Calculated properties

According to MACE-MPA-0+D3(BJ) (machine-learned potential), Ga$_{4}$InP$_{3}$As$_{2}$ in R3m, No. 160 (+1% equibiaxial strain in (10$\bar{1}$0)) has a ΔE vs. the undeformed cell of 1.945 meV/atom and a mean in-plane normal stress in the tension-positive convention of 1.378 GPa. At the GFN1-xTB (tight binding) level, In$_{5}$GaN$_{6}$ in P3m1, No. 156 (uniaxial strain ∥ [0001]: +1.2%) shows a ΔE vs. the undeformed cell of 0.798 meV/atom and a uniaxial normal stress (compression negative) of 1.306 GPa. According to PET-OMat-S (machine-learned potential), ditantalum silicide (Ta$_{2}$Si) in I4/mcm, No. 140 (+3% equibiaxial strain in (100)) has a ΔE vs. the undeformed cell of 28.66 meV/atom and a mean in-plane normal stress in the tension-positive convention of 9.320 GPa. According to PET-OMAD-S (machine-learned potential), ZrGe$_{3}$Si$_{2}$N$_{8}$ in C2, No. 5 (-3% equibiaxial strain in (001)) has a ΔE vs. the undeformed cell of 22.75 meV/atom and a mean in-plane normal stress in the tension-positive convention of -11.32 GPa.